At the r2SCAN+rVV10 level, SrLa$_{4}$Y$_{3}$Te$_{8}$ in R$\bar{3}$m shows a NN Y–Te separation of 3.10 angstrom, a NN Sr–Te separation of 3.17 angstrom and a NN La–Te separation of 3.19 angstrom.

At the r2SCAN+U level, KNaPu$_{2}$Br$_{8}$ in P2/m shows a NN Pu–Br separation of 2.83 angstrom, a NN Na–Br separation of 2.93 angstrom and a NN K–Br separation of 3.17 angstrom.